Computed values

* Y6Zn5Al (Cmmm), (010) surface, 22.5 Å film: HSE06 density of states N(E) averaged over approximately EF ± 0.2 eV 0.667 states/eV per atom
* GaBaSbF(100) surface (P4/nmm, No. 129), 7.2 Å slab: HSE06 (remark: doubtful: it includes the strain energy of another functional's geometry) surface energy 0.4 J/m2
* CdPb3S2Se2(11-20) surface (R-3m, No. 166), 4.2 Å slab: SCAN+rVV10 ionization potential 5.2 eV
* V4C3 (Cmmm, No. 65), neutral vanadium vacancy (Vac_V) (4-fold site), 28-atom supercell: r²SCAN density of states N(E) averaged over approximately EF ± 0.4 eV 0.566 states/eV per atom
* InZnZr4C2 (P-6m2, No. 187): optPBE-vdW density of states N(E) averaged over approximately EF ± 0.4 eV 0.584 states/eV per atom
* SnSr3Ba2S6 (C2, No. 5): PBEsol E_form -1.9 eV/atom
* YRuO3 (Pnma): MACE-MPA-0 (machine-learned potential) Hill shear modulus 49.62 GPa, Young's modulus (Voigt–Reuss–Hill average) 137.0 GPa, νH 0.381, polycrystalline longitudinal sound velocity 6.182 km/s, transverse elastic wave velocity in the polycrystal 2.714 km/s, Debye temperature (elastic) 401.5 K
* CuK2O2, (110)-oriented film, thickness t ≈ 11 Å (ordered-cell indices), Ni substitution at the outermost Cu sites: PBEsol calculated band gap 0.0 eV
* Mo2TiS3Se3 (Cm, No. 8), freestanding sheet, 2-layer slab: r2SCAN+rVV10 (remark: doubtful) ionization potential 6.0 eV
* V5Ba5O14 (P-3m1, No. 164), Hf incorporated on the vanadium sublattice (Hf_V) (site 2 of 3), 1-in-5 replacement: PBEsol density of states N(E) averaged over approximately EF ± 0.4 eV 0.346 states/eV per atom, spin polarization around the Fermi energy 73.24 %, net spin magnetization integrated over the cell 4 μ_B, maximum spin magnetic moment on a single atom 1.153 μ_B
* Sn2CaSrO6 (Pmn2_1, No. 31), vanadium incorporated on the Sn sublattice, 1-in-8 replacement: PBEsol net spin magnetization integrated over the cell 1 μ_B, maximum spin magnetic moment on a single atom 0.807 μ_B
* CdZnZr4O (P-1, No. 2): HSE12s density of states N(E) averaged over approximately EF ± 0.4 eV 0.610 states/eV per atom, energy of mixing ΔE_mix (reference states: Zr4Zn2O and Zr4Cd2O, both in space group C2/m) 14.64 meV/atom
* InAl5PAs5 (P1), neutral In interstitial, 36-atom cell, from the pure elements: optB88-vdW (remark: doubtful: it includes the strain energy of another functional's geometry) energy of formation 4.5 eV
* ZnInLaTeSe2 (Pm, No. 6): AM05+U (remark: doubtful: it includes the strain energy of another functional's geometry) energy of mixing ΔE_mix (reference states: LaInZnTe3 and LaInZnSe3, both in space group P21/m) 0.862 meV/atom
* Ag2Au5Mg (C2/m, No. 12), Zn incorporated on the Mg sublattice (Zn_Mg), 1-in-4 replacement: r²SCAN density of states N(E) averaged over approximately EF ± 0.4 eV 0.270 states/eV per atom
* Bi2MgSr2(110) surface (Cmc2_1, No. 36), 9.4 Å slab: optB88-vdW electron affinity 2.1 eV
* Pt3RhLa2Si4 (C222, No. 21), Ca incorporated on the La sublattice (Ca_La), 1-in-6 replacement: PBEsol density of states N(E) averaged over approximately EF ± 0.4 eV 0.501 states/eV per atom
* Pt5S4Se3Te3 (P1), neutral Se vacancy (site 1 of 3), 30-atom cell, from the pure elements: r2SCAN+D3(BJ) energy of formation 1.7 eV
* AgRuO3 (Pmmm, No. 47), neutral Ru vacancy (V_Ru), 30-atom supercell, elemental reference states: HSE06 (remark: doubtful: it includes the strain energy of another functional's geometry) energy of formation 4.1 eV
* InBi2ScO6 (R3, No. 146), Cd incorporated on the Sc sublattice (Cd_Sc), dopant: Cd, 14.3%: r²SCAN calculated largest eigenvalue gap in the neighborhood of the Fermi level 3.330 eV, calculated energy gap between occupied and unoccupied states 0.000 eV
* Pt4CoFe5 (Pmmm, No. 47), Pd incorporated on the Co sublattice (Pd_Co), 1-in-4 replacement: PBEsol density of states N(E) averaged over approximately EF ± 0.4 eV 0.887 states/eV per atom, spin polarization around the Fermi energy -30.34 %, net spin magnetization integrated over the cell 66.55 μ_B, maximum spin magnetic moment on a single atom 2.888 μ_B
* Y4FeZn3 (P4/mmm), Mg substituting for Zn (14-fold site), 1 in 12: SevenNet-0 (machine-learned potential) substitution energy 0.5 eV
* Hf2ZrN (Cmmm), (100) surface, 7.2 Å film: N12 density of states N(E) averaged over approximately EF ± 0.2 eV 0.937 states/eV per atom
* TiSTe (R-3m, No. 166): r2SCAN+rVV10 density of states N(E) averaged over approximately EF ± 0.2 eV 0.368 states/eV per atom